Calculated properties

r²SCAN+rVV10 predicts that Bi13Ni4I6 in P2/m has a calculated density of 8.08 g/cm3, an energy above the lowest-energy combination of other phases of 27 meV/atom, an energy of cohesion of 2.83 eV/atom and a D(E_F) of 0.25 per eV per atom.

PBEsol predicts that CdPtSc in Cmcm has a calculated density of 10.61 g/cm3 and a D(E_F) of 0.63 per eV per atom.